Computed values

Rb<sub>2</sub>CaCl<sub>2</sub>I<sub>2</sub> [I4/mmm, #139] was studied in r2SCAN+SOC, where its hole mass (harmonic mean over directions) equals 1.284 m_e.
Within SOGGA11, a neutral O vacancy in LuPO4 [I41/a] (24-atom cell) is found to have a calculated widest gap near the Fermi level of 4.428 eV and a calculated gap between filled and empty levels of 4.428 eV. As measured, undoped LuPO4 (I41/amd) has a band gap of 8.3 eV.
Within r2SCAN+D3(BJ), an atomically thin sheet of Hf<sub>3</sub>TiS<sub>8</sub> [R-3m, #166] (3 layers) is found to have an electron affinity of 5.62 eV.
Neutral Zr on the Bi site (Zr<sub>Bi</sub>) in Zr<sub>2</sub>BiO<sub>2</sub> [I4/mmm, #139] (25-atom cell) was studied in WC, where its density of states within about 0.4 eV of the Fermi level equals 0.481 states/eV per atom.
InSnTe [R-3m, #166] was studied in LDA+SOC (remark: doubtful: it includes the strain energy of another functional's geometry), where its formation energy equals -0.16 eV/atom.
A thin (11-20)-oriented layer of IrCo<sub>2</sub>Ni (about 8 Å thick, with Ru for the outermost Co) was studied in HISS, where its calculated band gap equals 0.00 eV.
A substitutional vanadium impurity at the Ti site in Mg<sub>2</sub>TiO<sub>4</sub> [Pbam, #55] (1 in 4) was studied in r2SCAN0, where its calculated gap between filled and empty levels equals 4.309 eV, its net spin moment of the cell equals 1 μB and its largest spin moment on one atom equals 0.981 μB.
Within HSEsol, a (100) slab of KMnF<sub>3</sub> [P2<sub>1</sub>/m, #11] (8.8 Å film) (remark: not the ground state) is found to have a largest spin moment on one atom of 4.437 μB.
A substitutional Al impurity at the Ge site (Al<sub>Ge</sub>) in W<sub>2</sub>GeSi<sub>3</sub> [P2<sub>1</sub>/m, #11] (1 in 4) was studied in HSE, where its density of states within about 0.4 eV of the Fermi level equals 0.177 states/eV per atom.
Within TASK, the (010) surface of Pb2SnS3 [Imm2] (8.8 Å film) is found to have an electron affinity of 2.40 eV.
Within HSE, Hf<sub>2</sub>PSe [R3m, #160] (remark: doubtful: it includes the strain energy of another functional's geometry) is found to have a formation energy of -1.30 eV/atom.
A (10-10) slab of Nb<sub>2</sub>GaN [P6<sub>3</sub>/mmc, #194] (10.8 Å film) was studied in GGA-PBEsol, where its mean distance to the nearest neighbour equals 2.268 Å, its distance between the film's outermost nuclei equals 9.518 Å and its shortest distance between two atoms equals 2.086 Å.